Simulation summary

We ran the RPA on a reaction (on r2SCAN's orbitals) on Na2MgSc2Te5 (P3m1) (reaction: release_Te) and found that its RPA energy change for loss of Te as the solid element is 1.97 eV per Te atom.